Calculated properties

1. cluster of 2 Mo atoms on the clean rutile TiO₂(110) surface, best structure from the search, no reaction with the substrate: PBEsol (remark: the same calculation in r2SCAN+rVV10 missed its lab check; depends on the slab's thickness) average adatom–adatom binding energy per atom of the cluster, isolated-adatom reference (positive = attractive) 1.02 eV, dissociation energy for loss of one atom as an isolated adatom 2.04 eV, E_form per atom (vs. bulk metal) 2.93 eV, average energy per atom needed to remove all atoms of the cluster from the surface to vacuum as free atoms 4.19 eV